Formula  Symmetry  Case  expt.  Functional  Result
ordered Hf0.5Ti0.5O2  P1, triclinic  hafnium–titanium anti-site defect pair, charge: 0  -  r²SCAN  energy cost of swapping two nearby atoms -0.12 eV
Te  R-3  (02-21) surface, ending in Te over Te and Te, from the bulk band edges  Te (P3121): electron affinity 4.6 eV  r²SCAN+rVV10  CBM depth below vacuum 4.13 eV